titanium(III) nitride [Fm-3m], suspended (110)-oriented film, 1.2 nm in thickness,, 8-atomic-layer-thick film
functional: RPBE on rescaled r²SCAN geometries
density of states at the Fermi level: 0.512 states/(eV atom)